crystal; space group; system; method; remark; result; lab value
CrCuK4S4; I222, orthorhombic; -1% biaxial strain in the (001) plane; PW91; -; net spin moment 0.30 Bohr magnetons per atom; -
Nd2O2Se; P-3m1; -1% biaxial strain in the (0001) plane; r2SCAN; -; net spin moment 1.20 Bohr magnetons per atom; -
BaCaHf2O6; Pmm2, orthorhombic; at 6 GPa; PBEsol; -; calculated VBM–CBM gap 3.73 eV; -
Al4AsPSb2; Pm, monoclinic; -; PET-OMat-S (machine-learned potential); without LO-TO splitting; top zone-centre optical mode 389 1/cm; -
O2SeY2; P-3m1, trigonal; -1% uniaxial strain along [0001]; PBE; -; electron effective mass 0.65 mₑ; -
H6LiSrTi; F-43m, cubic; -2% uniaxial strain along [111]; PBEsol; -; atomic volume 12.0 Å³ per atom; -
Zn2SeTe; Pm; Pm order with 44% unlike pairs; PBE; doubtful: it includes the strain energy of another functional's geometry; relative energy vs. the Pm ordering with 56% heteroatomic pairs 5.896 meV atom⁻¹; -
rock-salt InP; Fm-3m; -; r2SCAN; -; incompressibility 86 GPa; bulk modulus 130 GPa (NaCl, high-pressure phase, extrapolated to zero pressure, ADXD)